- bare Cu(100), C atom (in C6H5CoO; bonded to H, 2 C and Co; one of 5 alike) of the adsorbed product of the step CoCp(CO)2 → Co(C5H5)(CO)* + CO*, coverage 0.99 per nm²: r2SCAN ΔSCF on r2SCAN+rVV10 geometries (remark: its lab check passed, but had no case like this; the product may have lower forms) C 1s binding energy (referenced to the Fermi level, calibrated to one measured line) 284.64 eV
- fluorinated anatase-phase TiO2(001) with 4.7 nm⁻² terminal F, after adsorbing 4.7 nm⁻² of HF, removal of one surface atom as TiF4(g), periodic surface cell, 1.28 nm² in area: RPBE//r2SCAN+rVV10 (remark: not checked against measurements; a rebuilt layer, which a real surface needn't reach; an upper bound) ΔE_removal at the most favorable site found, with any ligands drawn from the surface 0.33 eV
- sodium in place of an tungsten atom in amorphous W39Si23N38, site average: r2SCAN (remark: not checked against measurements; a learned potential made the glass) energy of substitution with Na and W chemical potentials taken from the bulk elements 0.64 eV
- α-cristobalite SiO2(101) with 4.9 single silanols per nm², after adding 2.5 HF per nm², one impact of a neutral 25 eV Ar atom, incident along the normal, aimed at a point 0.1 Å from the highest Si atom, on a line that passes 0.65 Å from F 0.4 Å above the top and 0.10 Å from Si 1.1 Å below the top, slab at 0 K: r2SCAN molecular dynamics (remark: not checked against measurements; one trajectory, not a mean) polar exit angle θf of scattered Ar, measured from the normal 46 °, Ar scattering angle on reflection (0 = undeflected) 134 °
- the reaction Si3H8* → SiH3SiH2SiH2* + H* on Si-terminated tetragonal MoSi2(112) precovered with 14.5 F per nm², 1.24 nm² cell: harmonic transition-state theory on rev-vdW-DF2 (remark: this method missed its lab check on clean surfaces' barriers; the surface itself rearranges; the layer rearranges into a lower form than its reference; the layer has a lower arrangement that the search missed; the barrier may be far too high, as the path may not begin at the reactant's lowest pose; counts from the reactant's rearranged layer; the top may be too high, as its layer is in a higher form than the reactant's; may include a further rebuilding of the surface) log10 kf(200 °C) in s⁻¹ -5.7, log10 kf(300 °C) in s⁻¹ -2.7, log10 kf(400 °C) in s⁻¹ -0.5
- zinc-blende InP (F-43m, No. 216), defect pair of a P-on-In antisite and a P-on-In antisite (P_In–P_In), charge state +1, total spin 1/2, approximate point group C1: r2SCAN on HSE06 geometries (remark: this charge is never the stable one) spin population summed over all In atoms 0.15 electrons, spin population summed over all P atoms 0.85 electrons
- wurtzite ZnO (P63mc), As on O's site, net spin 2 μB at charge +1 and 1 μB at charge 0: r2SCAN offset ΔQ of the potential energy curve minima for charge states +1 and 0 2.43 amu^½ Å, largest atomic displacement between the +1 and 0 charge states 0.13 angstrom
- cubic Al2Pt (Fm-3m, No. 225), Y atom occupying a Pt lattice site (Y_Pt): RPBE on r2SCAN geometries (remark: not checked against measurements) solution energy of Y relative to bulk Y and bulk Pt 3.29 eV